Simulation summary

Formula  Symmetry  System  Functional  avg. NN distance rNN [Å]  Minimum first-shell coordination distance d_min of Ti [Å]  Largest Ti–ligand distance in the first coordination shell [Å]
trigonal TiSiC₂  P3m1  -1.5% equibiaxial strain in (11-20), other strain components zero  DFT (PBEsol)  1.910  1.952  2.060